First-principles data

PBEsol predicts that Cs₂NaLiSe₂ in P4̄m2 has a bulk modulus of 21 GPa.